compound, space group, method, result
Rb₂Sr₂IrO₆, No. 12, r²SCAN, average Bader volume of Rb 26.0 Å^3; average Bader volume of Sr 17.3 Å^3; average Bader volume of Ir 11.0 Å^3; average Bader volume of O 16.3 Å^3
Ca₃La₂N₄, No. 12, r²SCAN, average Bader volume of Ca 13.4 Å^3; average Bader volume of La 26.0 Å^3; average Bader volume of N 19.5 Å^3
ScCo₂SiB, No. 107, r²SCAN, average Bader volume of Sc 9.9 Å^3; average Bader volume of Co 12.3 Å^3; average Bader volume of Si 13.3 Å^3; average Bader volume of B 10.3 Å^3
Fe₆AlSi, No. 123, r²SCAN, average Bader volume of Fe 12.3 Å^3; average Bader volume of Al 7.0 Å^3; average Bader volume of Si 13.2 Å^3
Zr₃Ag₂, No. 139, r²SCAN, average Bader volume of Zr 20.4 Å^3; average Bader volume of Ag 21.0 Å^3
CsNaHfSe₃, No. 63, r2SCAN+rVV10, average Bader volume of Cs 41.1 Å^3; average Bader volume of Na 9.7 Å^3; average Bader volume of Hf 14.7 Å^3; average Bader volume of Se 41.7 Å^3
RbCa2Cl5, Immm, r2SCAN+rVV10, average Bader volume of Rb 28.3 Å^3; average Bader volume of Ca 13.1 Å^3; average Bader volume of Cl 31.5 Å^3
CuGa, No. 191, r²SCAN, average Bader volume of Cu 13.0 Å^3; average Bader volume of Ga 17.1 Å^3
TiMnC, No. 189, r²SCAN, average Bader volume of Ti 8.1 Å^3; average Bader volume of Mn 10.2 Å^3; average Bader volume of C 10.4 Å^3
Nb5Rh, Cmmm, r²SCAN, average Bader volume of Nb 16.5 Å^3; average Bader volume of Rh 20.6 Å^3
ordered Zr₀.₅Ti₀.₅Ga, No. 47, r²SCAN, average Bader volume of Zr 16.1 Å^3; average Bader volume of Ti 12.2 Å^3; average Bader volume of Ga 20.1 Å^3
Pt₂InGe, No. 57, r²SCAN, average Bader volume of Pt 21.2 Å^3; average Bader volume of In 17.5 Å^3; average Bader volume of Ge 13.9 Å^3